1. CdCsCuSe2 (Cmme, #67): DFT-r2SCAN bulk modulus B 20 GPa
2. Fe3In (P63/mmc, #194): MACE-MPA-0 (machine-learned potential) bulk modulus B 108 GPa
3. CuRh5Y6 (Cmmm, #65): PET-OMAD-S (machine-learned potential) bulk modulus B 104 GPa
4. HfTiV2N4 (R3m): MACE-MPA-0 (machine-learned potential) bulk modulus B 247 GPa